When a nearest-neighbor Li_Ga–S_O pair in β-Ga2O3 (charge +1, spin 1/2, on the Ga site with 4 O at a mean 1.84 Å and the O site with 3 Ga at a mean 1.91 Å, about C1 symmetry, nucleus: S with 1 O at 1.59 Å, 1 Ga at 2.38 Å and 1 Li at 2.47 Å, part of the defect and with the most spin) is calculated with r²SCAN on HSE06 geometries (remark: this charge is never the stable one; the isotropic part lacks core polarization), the isotropic ³³S hyperfine coupling a is 67.8 MHz and the axial ³³S hyperfine coupling b (A∥ = a + 2b) is 69.5 MHz. When a nearest-neighbor S_N–V_Ga pair in wurtzite GaN in P63mc (charge +1, spin 3/2, about C3v symmetry, nucleus: S with 3 Ga at 2.29 Å, part of the defect, 3.04 Å from the atom with the most spin) is calculated with DD-PBE0 on HSE06 geometries (remark: the ground state is unsure; the isotropic part lacks core polarization), the isotropic ³³S hyperfine coupling a is 25.3 MHz and the axial ³³S hyperfine coupling b (A∥ = a + 2b) is 2.27 MHz.